First-principles data

Compound & System & Functional & Remark & Equilibrium trap charge state with EF at Ev of a-InGaZnO4 [e] & Thermodynamically stable charge state for EF at the a-InGaZnO4 CBM [e] \\
\hline
oxygen interstitial close to the amorphous Al2O3/amorphous InGaZnO4 interface & 4.1 Å into the amorphous InGaZnO4 from interface 2, bonded to 1 Ga + 1 O + 1 Zn at charge 0, bonded to 1 Al + 2 In + 1 Zn at charge -2 & TASK & one site in one model; shallow levels aren't counted; includes a wider rearrangement of the stack; its depth differs with its charge & 0.00 & -2 \\
In on Si's site near the interface of amorphous SiO2 on amorphous InGaZnO4 & 2.1 Å into the amorphous SiO2 from interface 2, at a site bonded to 4 O & HSE & one site in one model; shallow levels aren't counted; includes a wider rearrangement of the stack & 1 & -1 \\
O vacancy with added Cl near the amorphous HfO2/amorphous InGaZnO4 interface & 5.7 Å into the amorphous HfO2 from interface 1 & HISS & one site in one model; shallow levels aren't counted; the passivant doesn't stay bonded at the defect; includes a wider rearrangement of the stack; its depth differs with its charge & 3 & 1 \\